Simulation summary

r²SCAN predicts that Sc₂AgIn (space group No. 225) has an electrons per atom (filled shells, Sc 3d) of 1.8, a band centre from the Fermi level (filled shells, Sc 3d) of -1.73 eV, an electrons per atom (filled shells, Ag 4d) of 9.7, a band centre from the Fermi level (filled shells, Ag 4d) of -5.21 eV, an electrons per atom (filled shells, In 5s) of 1.3 and a band centre from the Fermi level (filled shells, In 5s) of -6.06 eV.